{"formula": "monoclinic hafnium dioxide", "sg": "P21/c", "case": "Sn–Cu complex (Sn_Hf–Cu_i), q = +2, S = 1/2, approximately C1 symmetry", "xc": "HSE06 hybrid DFT", "net spin on all the Cu atoms [electrons]": 0.65, "net spin on all the Hf atoms [electrons]": -0.01, "net spin on all the O atoms [electrons]": 0.36, "net spin on all the Sn atoms [electrons]": 0.00}
{"formula": "CCCH2CH2C(O)O adsorbed on Ir(100)", "xc": "RPBE//rev-vdW-DF2", "remark": "the same calculation in rev-vdW-DF2 missed its lab check", "formation energy (against CH4(g), H2O(g) and H2(g)) [eV]": 6.65}